Simulation summary

Crystal; Symmetry; Case; Method; Remark; Result
H2CoO2; P-3m1; sheet, 1 layer; r2SCAN+rVV10; -; "geometric thickness (center to center of the outermost atoms) 4.050 Å; lattice parameter a 3.087 Å"
D019 Ti3Sn; P63/mmc; (10-10) surface, 5.1 Å film; r²SCAN; -; "average nearest-neighbour interatomic distance 2.746 Å; slab thickness between the outermost nuclei 3.591 Å; shortest interatomic distance d_min 2.694 Å"
Fe6GeSi; P4/mmm; neutral Fe vacancy (next to 8 Fe, 2 Ge and 2 Si), 32-atom cell, from the pure elements; GGA-PBEsol; -; defect formation energy 1.26 eV
sulphotsumoite (Bi₃Te₂S); -; Nb_Bi center (next to 3 S), 1 in 18; r2SCAN+rVV10; -; "net μ_spin per cell 2.01 Bohr magnetons; maximum site-projected spin moment 0.937 Bohr magnetons"
monoclinic ZrGeO₄; P2₁/c; (010) slab, 7.0 Å film; HSE; -; theoretical energy gap 4.50 eV
trigonal HfTaSnSe₆; P3m1; Nb_Ta center, 1 in 4; rev-vdW-DF2; -; substitution energy -0.19 eV
Cu2CoGeS4; I-42m; Al substituting for Ge, 1 in 4; MACE-MPA-0+D3(BJ) (machine-learned potential); not the ground state; substitution energy -1.61 eV
monoclinic La₂Co₇PtSi₂; C2/m; -; LDA; doubtful: it includes the strain energy of another functional's geometry; formation enthalpy -0.40 eV atom⁻¹